Relaxed structures from a DFT study of interstitial Ti in Ta2O5 (C2/c)

They can include metastable forms and reference structures, such as a clean host or a free molecule. Learned potentials proposed many of the starting structures, and made any amorphous part.

A periodic cell (O50Ta20Ti), relaxed in DD-RSH-CAM with forces of up to 0.12 eV/Å left:
71
Lattice="6.4114 -7.3006 0.0282 -7.7548 -2.4335 5.341 -5.068 -7.3006 -5.3974" pbc="T T T"
Ta -0.756 -13.402 -4.101
Ta -3.599 -10.957 -3.953
O -5.375 -6.772 -4.005
Ta -3.578 -6.215 -3.887
O -1.756 -10.082 -3.356
O -1.737 -14.955 -3.35
O 2.107 -11.815 -2.893
O -4.234 -9.473 -2.821
O -7.177 -10.027 -2.616
O -0.831 -7.553 -2.586
O -0.774 -12.435 -2.545
O -3.245 -11.818 -2.03
O 3.155 -9.404 -1.977
O -3.3 -6.955 -2.008
Ta -7.816 -8.557 -1.479
O -6.013 -12.776 -1.397
Ta -1.423 -10.952 -1.427
O -6.05 -7.889 -1.354
Ta -1.396 -6.088 -1.437
Ta -4.151 -13.382 -1.262
O 0.369 -10.311 -1.3
O 0.352 -5.414 -1.318
Ta 2.153 -10.941 -1.198
Ta -4.272 -8.553 -1.243
Ta 2.155 -6.065 -1.213
O -2.4 -14.321 -0.69
O -8.877 -11.83 -0.716
O -2.432 -9.407 -0.682
O -2.443 -4.545 -0.702
O 3.996 -6.961 -0.632
O -4.929 -10.033 -0.168
O -4.917 -5.168 -0.165
O -4.939 -14.917 -0.082
O 1.503 -7.553 -0.084
O 1.496 -2.703 -0.108
O -1.52 -11.929 0.116
O -7.851 -9.528 0.076
O -1.452 -7.049 0.114
O -1.443 -2.188 0.114
O -7.801 -14.336 0.152
Ti -6.026 -13.309 0.604
O -10.367 -10.102 0.63
O -3.93 -2.797 0.63
O -3.977 -12.609 0.692
O -3.942 -7.661 0.667
O 2.505 -5.191 0.724
Ta -8.542 -10.979 1.205
Ta -8.516 -6.117 1.247
Ta -2.088 -3.678 1.226
O -0.312 -9.214 1.338
Ta -2.075 -8.529 1.255
O -6.732 -6.766 1.307
O -0.307 -4.331 1.34
Ta -4.944 -6.122 1.401
O -6.777 -11.629 1.452
Ta -4.891 -10.877 1.465
Ta 1.454 -8.516 1.462
O -3.066 -10.059 2.032
O -9.541 -7.65 1.99
O -3.137 -5.199 1.962
O -5.617 -4.629 2.523
O -5.618 -9.435 2.586
O 0.822 -7.113 2.581
O -2.116 -7.563 2.796
O -8.524 -5.137 2.78
O -4.628 -6.96 3.348
O -4.594 -2.146 3.342
Ta -2.765 -10.944 3.943
Ta -2.794 -6.049 3.869
O -0.987 -10.294 4.041
Ta -5.62 -3.668 4.063
